Simulation summary

Within DFT (LDA), a Ge substitutional on Ga (next to 2 As and 2 P) in Ga$_{3}$Al$_{4}$PAs$_{6}$ (Cm, monoclinic) (1/6 substitution) (remark: doubtful: it includes the strain energy of another functional's geometry) is found to have a substitution energy E$_{sub}$ of 1.34 eV. Within N12, a Sn substitutional on Sb (site 3 of 4) in In$_{6}$PAsSb$_{4}$ (P1, triclinic) (1/8 substitution) is found to have a substitution energy E$_{sub}$ of 0.76 eV. A substitutional Pt dopant in hexagonal close-packed Al (1/36 substitution) was studied in optB88-vdW (remark: doubtful: it includes the strain energy of another functional's geometry), where its substitution energy E$_{sub}$ equals -1.74 eV. Os substituting for Ru in half-Heusler VRuSb (F-43m) (1 in 8) was studied in SCAN (remark: doubtful: it includes the strain energy of another functional's geometry), where its substitution energy E$_{sub}$ equals 0.36 eV. Within r2SCAN+rVV10, Sn substituting for Ga in Mg2AgGaTe4 (I-42m) (1 in 4) (remark: doubtful: it includes the strain energy of another functional's geometry) is found to have a substitution energy E$_{sub}$ of 1.18 eV. Within r2SCAN+D3(BJ)-ATM, Hg substituting for Zn in SrPtCuZn (R3m) (1 in 8) is found to have a substitution energy E$_{sub}$ of 0.61 eV. Within vdW-DF2, a vanadium substitutional on Mo (site 2 of 2) in Ca$_{3}$MoO$_{6}$ (calcium molybdenum oxide) (R-3, rhombohedral) (1/4 substitution) (remark: doubtful: it includes the strain energy of another functional's geometry) is found to have a substitution energy E$_{sub}$ of 1.06 eV. A Mo substitutional on Hf (next to 6 N) in Hf$_{2}$Nb$_{2}$CN$_{3}$ (P4/mmm, tetragonal) (1/8 substitution) was studied in DFT (r2SCAN) (remark: doubtful), where its substitution energy E$_{sub}$ equals 2.90 eV.